When the C_Si–O_C pair in zinc-blende SiC (in its lowest form at each charge) is calculated with r2SCAN (remark: not checked against measurements), the lowest principal value of the defect elastic dipole, q = +2, Fermi energy at the valence-band maximum (expansion positive) is -20.5 eV, the intermediate principal double-force moment of the defect (elastic dipole, positive = expansive), charge +2, Fermi level at the top of the valence band is -20.5 eV and the maximum eigenvalue of the elastic dipole tensor P_ij for q = +2 and E_F = E_VBM (positive = expansive) is 4.7 eV.
When CHNH(ad) → CNH(ad) + H(ad) on β-Mo2N(001) (Mo/N-terminated) is calculated with harmonic transition-state theory on r²SCAN+rVV10//rev-vdW-DF2 (remark: the same calculation in rev-vdW-DF2 missed its lab check on barriers), the log10(k_f/s⁻¹) at 200 °C is 8.2, the log10(k_f/s⁻¹) at 300 °C is 9.1 and the log10(k_f/s⁻¹) at 400 °C is 9.7.
We ran ωB97X-D3(BJ) on gaseous Se(SiH3)Cl (name: chloro(silyl)selenium) and found that its q_Hirshfeld(Se) is 0.01 e, its silyl group charge (Hirshfeld) is 0.08 e and its q_Hirshfeld(Cl) is -0.09 e.
When the point defect Hf_Al in face-centered cubic Al is calculated with RPBE (remark: the same calculation in PBEsol missed its lab check), the V_rel is 6.7 Å3, the dE_f/dε for biaxial strain in the (111) plane, tension positive is -34 meV/% and the strain coefficient of the formation energy for uniaxial stress along [100], tension positive is -9 meV/%.
When an F atom (bonded to Si of the surface; one of 3 alike) of reacted NF3 (split into N (on Ni and Si) and 3 × F (on Si)) on bare (010) surface of NiSi (space group Pnma, b < a and b < c) (coverage 0.89 per nm²) is calculated with RPBE ΔSCF on r²SCAN+rVV10 geometries (remark: not checked against measurements; the thin slab distorts; the surface is metastable, as it has a lower form; other products may be lower), the F 1s binding energy shift relative to F bonded to N in gas-phase NF3 (work function of the adsorbate-free surface added) is -5.11 eV.
We ran HSE06 (relaxed in HSE06) on one extra H2O molecule (intact or dissociated into two OH groups) in amorphous In-Ga-Zn-O (In:Ga:Zn = 1:2:1) (at a site beside a void where it rests at charge 0 as two hydroxyls, with O bonded to Ga at 1.88 Å, Ga at 1.90 Å, and O bonded to Ga at 1.98 Å, Ga at 2.00 Å, Fermi level at the conduction band minimum, against water vapour) (remark: a learned potential made the glass; not checked against measurements, and a related check on crystals missed; without dispersion; one site in one model) and found that its E^f (q = 0) is -1.11 eV.
We ran ωB97M-V/SMD//B3LYP-D4 on the fourth transition state in the aqueous cleavage of the Ge-Ge bond of GeF3-GeH3 (a cluster model of germanium) by HF2⁻ (3 further explicit waters, etchant at 1 mol/L, associative path; at this point: 2 H transfers) and found that its IAO atomic charge at the Ge centre is 1.97 e and its intrinsic atomic orbital (IAO) charge of the departing germanium is -0.34 e.
We ran ωB97X-D3(BJ) on gaseous SiF4(py) (name: tetrafluoro(pyridine)silicon) and found that its maximum F-Si-N angle is 179 deg.
We ran B2GP-PLYP-D3(BJ)//ωB97X-D3(BJ) on the gas-phase dissociative ionization e⁻ + AsH2(OSiMe3) → AsH(OSiMe3)⁺ + H + 2 e⁻ (remark: not checked against measurements) and found that its E_th (thermochemical, 0 K) is 10.43 eV.
When Sn-doped InGaZnO4 (R3m, 25% of Ga sites substituted, 3.1×10²¹ cm⁻³) (crystal with Ga and Zn in separate layers, periodic array of neutral dopants, at the undoped r2SCAN lattice, no spin-orbit coupling) is calculated with HSE06 on r²SCAN geometries (remark: this method missed its lab check), the optical effective mass of the conduction electrons is 0.638 m_e and the bare plasma frequency ω_p is 2.58 eV.
When the gas-phase reaction MoCp(CO)2(NO) → MoCp(CO)(NO) + CO is calculated with a collision-limit estimate on ωB97M(2)//PBE0-D3(BJ) (remark: not checked against measurements; a ground state's spin is unsure), the log10 of the upper limit to the high-pressure-limit rate constant (s⁻¹) at 200 °C is -5.0, the log10 of the upper limit to the high-pressure-limit rate constant (s⁻¹) at 300 °C is -1.0 and the log10 of the upper limit to the high-pressure-limit rate constant (s⁻¹) at 400 °C is 1.9.
We ran DD-PBE0 on HSE06 geometries on the point defect H_i in rock-salt MgO (charge 0, spin 1/2, about Td symmetry, nucleus: Mg with 6 O at 2.06 to 2.11 Å, 3.51 Å from the atom with the most spin, mean of 12 alike) (remark: this charge is never the stable one) and found that its ²⁵Mg quadrupolar coupling constant C_Q is -2.33 MHz and its site spin magnetisation (Voronoi-cell integration) is 0.002 electrons.